First-principles data

According to HSE06 on r2SCAN geometries, an O atom (bonded to 3 Ga; 3.36 Å from the defect) at an O vacancy holding one H (charge +1; as H on metal; the missing O was bonded to 3 Ga; nearest metals Ga at 1.7 Å, Ga at 1.8 Å, Ga at 2.6 Å, Ga at 3.3 Å and Ga at 3.4 Å) in amorphous gallium zinc oxide with an atomic Ga:Zn ratio of 5:1 (remark: such values missed their lab check; a learned potential made the glass; includes a lasting rearrangement of the glass) has a quadrupole coupling C_Q of ¹⁷O of 6.71 MHz.

At the r2SCAN meta-GGA level, an O atom (bonded to 1 In and 2 Ga; 3.99 Å from the defect) at interstitial H (charge -1; as a hydroxyl; nearest metals Ga at 2.4 Å, Ga at 2.6 Å, In at 2.7 Å, Ga at 2.9 Å and In at 2.9 Å) in amorphous indium gallium oxide with an atomic In:Ga ratio of 1:2 (remark: such values missed their lab check; a learned potential made the glass; metals trap two of the electrons, and in HSE06 such forms are almost never as stable as charge +1; includes a lasting rearrangement of the glass) shows a quadrupole coupling C_Q of ¹⁷O of 6.08 MHz and a field-gradient asymmetry η of 0.45.

At the r2SCAN meta-GGA level, an O atom (bonded to 4 In; 2.84 Å from the defect) at an O vacancy (charge +2; the missing O was bonded to 3 In and 1 Zn; nearest metals In at 2.3 Å, In at 2.5 Å, In at 2.6 Å, In at 2.8 Å and Zn at 2.9 Å) in amorphous indium zinc oxide with an atomic In:Zn ratio of 2:1 (remark: such values missed their lab check; a learned potential made the glass; includes a lasting rearrangement of the glass) shows a quadrupole coupling C_Q of ¹⁷O of -2.10 MHz and a field-gradient asymmetry η of 0.75.

At the LAK on r2SCAN geometries level, an O atom (bonded to 2 Ga and 1 Zn; 2.84 Å from the defect) at an O vacancy holding one H (charge -1; as H on metal; the missing O was bonded to 2 Ga and 1 Zn; nearest metals Ga at 1.7 Å, Zn at 2.0 Å, Ga at 2.5 Å, Zn at 3.0 Å and Ga at 3.1 Å) in amorphous Ga-Zn oxide (Ga:Zn = 2:1) (remark: such values missed their lab check; a learned potential made the glass; metals trap two of the electrons) shows a quadrupole coupling C_Q of ¹⁷O of 5.21 MHz.

At the r2SCAN meta-GGA level, an O atom (bonded to 3 Ga; 3.08 Å from the defect) at interstitial H (charge -1; as a hydroxyl; nearest metals Ga at 2.2 Å, Ga at 2.3 Å, Ga at 2.3 Å, Ga at 2.6 Å and Ga at 2.7 Å) in amorphous In-Ga oxide (In:Ga = 1:5) (remark: such values missed their lab check; a learned potential made the glass; metals trap two of the electrons, and in HSE06 such forms are almost never as stable as charge +1; includes a lasting rearrangement of the glass) shows a quadrupole coupling C_Q of ¹⁷O of 4.23 MHz and a field-gradient asymmetry η of 0.69.

At the LAK on r2SCAN geometries level, an O atom (bonded to 2 In and 1 Ga; to 3 In and 1 Ga without the defect; 3.43 Å from the defect) at interstitial H (charge -1; as a hydroxyl; nearest metals Zn at 2.6 Å, In at 2.7 Å, Ga at 2.8 Å, Zn at 2.8 Å and In at 2.8 Å) in amorphous In-Ga-Zn oxide (In:Ga:Zn = 5:1:6) (remark: such values missed their lab check; a learned potential made the glass; it may ionize in a larger cell; metals trap two of the electrons, and in HSE06 such forms are almost never as stable as charge +1) shows a quadrupole coupling C_Q of ¹⁷O of 3.93 MHz.

At the LAK on r2SCAN geometries level, an O atom (bonded to 1 In and 3 Zn; 3.02 Å from the defect) at an O vacancy holding one H (charge +1; as H on metal; the missing O was bonded to 1 In and 3 Zn; nearest metals Zn at 2.0 Å, Zn at 2.2 Å, In at 2.6 Å, Zn at 2.7 Å and Zn at 3.2 Å) in amorphous indium zinc oxide with an atomic In:Zn ratio of 1:5 (remark: such values missed their lab check; a learned potential made the glass) shows a quadrupole coupling C_Q of ¹⁷O of -1.24 MHz.

At the r2SCAN meta-GGA level, an O atom (bonded to 3 Ga; 3.51 Å from the defect) at interstitial H (charge -1; as a hydroxyl; nearest metals Zn at 2.5 Å, Zn at 2.5 Å, Ga at 2.6 Å, Ga at 2.6 Å and Ga at 2.9 Å) in a-InGaZnO (In:Ga:Zn = 1:2:1) (remark: such values missed their lab check; a learned potential made the glass; metals trap two of the electrons, and in HSE06 such forms are almost never as stable as charge +1; includes a lasting rearrangement of the glass) shows a quadrupole coupling C_Q of ¹⁷O of 4.95 MHz and a field-gradient asymmetry η of 0.26.

At the HSE06 on r2SCAN geometries level, an O atom (bonded to 2 In and 2 Zn; 2.66 Å from the defect) at interstitial H (charge -1; as H on metal; nearest metals In at 1.9 Å, In at 2.0 Å, In at 2.9 Å, Zn at 3.1 Å and Zn at 3.4 Å) in amorphous indium zinc oxide with an atomic In:Zn ratio of 5:1 (remark: such values missed their lab check; a learned potential made the glass; usually not the lowest form at this charge) shows a quadrupole coupling C_Q of ¹⁷O of -1.92 MHz.

According to r2SCAN meta-GGA, an O atom (bonded to 1 Ga and 2 Zn at 1.82 to 1.97 Å) in amorphous Ga-Zn oxide (Ga:Zn = 1:1) (defect-free, quenched sample 8) (remark: such values missed their lab check; a learned potential made the glass) has a quadrupole coupling C_Q of ¹⁷O of 5.25 MHz and a field-gradient asymmetry η of 0.32.

According to HSE06 on r2SCAN geometries, an O atom (bonded to 4 In; to 3 In without the defect; 3.08 Å from the defect) at an O vacancy holding one H (charge +1; as H on metal; the missing O was bonded to 3 In; nearest metals In at 2.1 Å, In at 2.2 Å, In at 2.9 Å, In at 3.7 Å and In at 3.7 Å) in a-InGaZnO (In:Ga:Zn = 4:1:1) (remark: such values missed their lab check; a learned potential made the glass) has a quadrupole coupling C_Q of ¹⁷O of -2.58 MHz.

At the r2SCAN meta-GGA level, an O atom (bonded to 3 Ga at 1.84 to 1.98 Å) in am-Ga2O3 (defect-free, melt-quenched sample 6) (remark: such values missed their lab check; a learned potential made the glass) shows a quadrupole coupling C_Q of ¹⁷O of 6.45 MHz and a field-gradient asymmetry η of 0.11.

At the LAK on r2SCAN geometries level, an O atom (bonded to 4 In; 2.60 Å from the defect) at an O vacancy holding one H (charge +1; as H on metal; the missing O was bonded to 4 In; nearest metals In at 2.0 Å, In at 2.1 Å, In at 2.2 Å, In at 2.9 Å and In at 3.5 Å) in am-In2O3 (remark: such values missed their lab check; a learned potential made the glass; the sign means little, as η is near 1) shows a quadrupole coupling C_Q of ¹⁷O of -2.13 MHz.

According to HSE06 on r2SCAN geometries, an O atom (bonded to 2 In and 1 Ga at 1.93 to 2.15 Å) in amorphous indium gallium oxide with an atomic In:Ga ratio of 2:1 (defect-free, melt-quenched sample 8) (remark: such values missed their lab check; a learned potential made the glass) has a quadrupole coupling C_Q of ¹⁷O of 3.96 MHz.

According to r2SCAN meta-GGA, an O atom (bonded to 1 Ga and 3 Zn; 2.73 Å from the defect) at interstitial H (charge -1; as H on metal; nearest metals Zn at 1.6 Å, Zn at 1.7 Å, Zn at 2.3 Å, Zn at 2.5 Å and Ga at 2.9 Å) in amorphous gallium zinc oxide with an atomic Ga:Zn ratio of 1:2 (remark: such values missed their lab check; a learned potential made the glass; usually not the lowest form at this charge) has a quadrupole coupling C_Q of ¹⁷O of -2.85 MHz and a field-gradient asymmetry η of 0.49.

According to HSE06 on r2SCAN geometries, an O atom (neighbours Ga at 1.87 Å (which has 4 O), Zn at 1.89 Å (4 O), In at 2.15 Å (6 O), In at 2.20 Å (6 O); 3.97 Å from the defect) at an O vacancy (charge 0; the missing O was bonded to 1 In and 2 Ga; nearest metals In at 1.3 Å, Ga at 1.8 Å, Ga at 2.4 Å, In at 3.3 Å and Zn at 3.5 Å) in a-InGaZnO (In:Ga:Zn = 2:3:1) (remark: such values missed their lab check; a learned potential made the glass; the sign means little, as η is near 1) has a quadrupole coupling C_Q of ¹⁷O of 1.11 MHz and a field-gradient asymmetry η of 0.92.

At the r2SCAN meta-GGA level, an O atom (bonded to 3 In and 1 Ga; to 2 In and 1 Ga without the defect; 2.91 Å from the defect) at an O vacancy (charge +2; the missing O was bonded to 4 In; nearest metals In at 2.0 Å, In at 2.2 Å, In at 2.3 Å, In at 2.3 Å and Ga at 3.4 Å) in amorphous In-Ga-Zn oxide (In:Ga:Zn = 10:1:1) (remark: such values missed their lab check; a learned potential made the glass) shows a quadrupole coupling C_Q of ¹⁷O of -3.80 MHz and a field-gradient asymmetry η of 0.52.

At the HSE06 on r2SCAN geometries level, an O atom (bonded to 2 In and 2 Ga at 1.90 to 2.33 Å) in amorphous indium gallium oxide with an atomic In:Ga ratio of 3:1 (defect-free, melt-quenched sample 5) (remark: such values missed their lab check; a learned potential made the glass) shows a quadrupole coupling C_Q of ¹⁷O of -2.45 MHz.

At the r2SCAN meta-GGA level, an O atom (bonded to 3 In; 2.75 Å from the defect) at an O vacancy holding one H (charge +1; as H on metal; the missing O was bonded to 4 In; nearest metals In at 2.0 Å, In at 2.2 Å, In at 2.2 Å, In at 2.3 Å and Ga at 3.3 Å) in a-InGaZnO (In:Ga:Zn = 3:2:1) (remark: such values missed their lab check; a learned potential made the glass) shows a quadrupole coupling C_Q of ¹⁷O of 6.27 MHz and a field-gradient asymmetry η of 0.24.

At the r2SCAN meta-GGA level, an O atom (bonded to 1 In and 3 Zn at 1.93 to 2.22 Å) in a-InGaZnO (In:Ga:Zn = 2:1:3) (defect-free, melt-quenched sample 5) (remark: such values missed their lab check; a learned potential made the glass) shows a quadrupole coupling C_Q of ¹⁷O of -1.64 MHz and a field-gradient asymmetry η of 0.40.

According to LAK on r2SCAN geometries, an O atom (bonded to 2 In and 2 Zn; 2.39 Å from the defect) at interstitial H (charge -1; as a hydroxyl; nearest metals In at 2.5 Å, In at 2.5 Å, Zn at 2.5 Å, In at 2.6 Å and In at 2.7 Å) in a-InGaZnO (In:Ga:Zn = 5:1:3) (remark: such values missed their lab check; a learned potential made the glass; it may ionize in a larger cell; metals trap two of the electrons, and in HSE06 such forms are almost never as stable as charge +1; includes a lasting rearrangement of the glass) has a quadrupole coupling C_Q of ¹⁷O of -2.57 MHz.

At the r2SCAN meta-GGA level, an O atom (bonded to 2 In and 2 Ga; 3.66 Å from the defect) at an O vacancy holding one H (charge +1; as H on metal; the missing O was bonded to 2 In and 2 Ga; nearest metals Ga at 1.6 Å, In at 2.2 Å, In at 2.3 Å, Ga at 2.6 Å and Ga at 3.6 Å) in amorphous indium gallium oxide with an atomic In:Ga ratio of 1:1 (remark: such values missed their lab check; a learned potential made the glass) shows a quadrupole coupling C_Q of ¹⁷O of -2.33 MHz and a field-gradient asymmetry η of 0.47.

At the LAK on r2SCAN geometries level, an O atom (bonded to 1 In, 1 Ga and 1 Zn; 3.81 Å from the defect) at interstitial H (charge +1; as a hydroxyl; nearest metals Ga at 2.5 Å, Zn at 2.6 Å, In at 3.0 Å, Zn at 3.0 Å and Zn at 3.1 Å) in a-InGaZnO (In:Ga:Zn = 1:3:6) (remark: such values missed their lab check; a learned potential made the glass) shows a quadrupole coupling C_Q of ¹⁷O of 4.64 MHz.

According to HSE06 on r2SCAN geometries, an O atom (bonded to 2 Ga and 2 Zn; 2.55 Å from the defect) at interstitial H (charge +1; as a hydroxyl; nearest metals Ga at 2.3 Å, Ga at 2.4 Å, Zn at 2.5 Å, Zn at 2.6 Å and Ga at 3.1 Å) in a-InGaZnO (In:Ga:Zn = 1:4:1) (remark: such values missed their lab check; a learned potential made the glass) has a quadrupole coupling C_Q of ¹⁷O of 1.86 MHz.